Simulation summary

Q: What does r2SCAN meta-GGA give for UPtSi in No. 12?
A: The total magnetic moment per atom is 0.0 μ_B/atom.

Task: estimate the r²SCAN+rVV10 result for the (10-11) surface of SnTe5 in No. 164.
Answer: surface energy 0.4 J m⁻²

Q: What does r2SCAN meta-GGA give for Ir8As23Se in No. 6?
A: The total magnetic moment per atom is 0.0 μ_B/atom.

Task: estimate the PBE0 result for Ba7Mg(O2)8 in Cm (no spin).
Answer: calculated bandgap 5.1 eV

Task: estimate the DFT (PBEsol) result for CaRhO3 in No. 63.
Answer: formation energy -1.8 eV atom⁻¹

Task: estimate the r²SCAN+rVV10 result for InSn2Te3 in No. 164.
Answer: total magnetic moment per atom 0.0 μ_B/atom

Task: estimate the r2SCAN meta-GGA result for the (1 0 0) surface of Tl2HfTe3 in No. 11.
Answer: surface energy 0.1 J m⁻²

Task: estimate the HSE06 hybrid DFT result for a neutral Se vacancy in pyrite-type ZnSe2 in Pa-3.
Answer: total magnetic moment change ΔM upon vacancy formation 0.00 μB

Task: estimate the r2SCAN meta-GGA result for ZrAl4C4 in No. 164.
Answer: mass per unit volume 3.87 g cm⁻³, formation energy with respect to competing phases 18 meV/atom, cohesive energy 6.01 eV atom⁻¹ and N(EF) 0.14 per eV per atom

Task: estimate the HSE06 hybrid DFT result for CdAlSbTe in No. 160.
Answer: calculated lowest direct bandgap 1.66 eV and calculated Eg (with SOC) 1.40 eV

Task: estimate the r2SCAN meta-GGA result for the (1 2 1) surface of YMnAl in No. 74.
Answer: surface energy 1.4 J m⁻²

Task: estimate the r2SCAN meta-GGA result for SLAO in No. 19.
Answer: formation energy -3.4 eV atom⁻¹